Computed values

| crystal | symmetry | theory | remark | formation energy referenced to the P42/mnm phases of RuO2 and WO2 [meV/atom] |
|---|---|---|---|---|
| Ru3WO8 | Immm | r2SCAN | doubtful: the cell and its end members may not have kept one structure | -79.92 |